Compound  Space group  Case  Functional  Remark  Direct multiphonon-emission cross section for valence-band hole capture at 300 K, q = +1 [cm²]  Direct multiphonon-emission cross section for valence-band hole capture at 450 K, q = +1 [cm²]  Direct multiphonon rate coefficient for hole capture at T = 300 K into the defect with initial charge q = +1 [cm³/s]  Activation energy of the hole capture cross section near 300 K for charge state +1 [eV]
theta-aluminium oxide  C2/m  substitutional N impurity at the O site, on the O site with 3 Al neighbours at a mean 1.83 Å, net spin 1 μB at charge +2 and 0 μB at charge +1, in a metastable form at charge +1  HSE06 + one-dimensional multiphonon theory  the repulsion is overstated; such values missed their lab check badly, and real capture can be far faster  6.8e-23  5.2e-22  3.1e-16  0.14